Simulation summary

## BiPTe2S4 (space group P1), at 8 GPa
PET-MAD-S 1.6 (machine-learned potential) results
mean atomic volume: 22.2 A^3/atom

## Fe2Co2Pd3 (space group R3m)
EAM (force field) results
mean atomic volume: 13.0 A^3/atom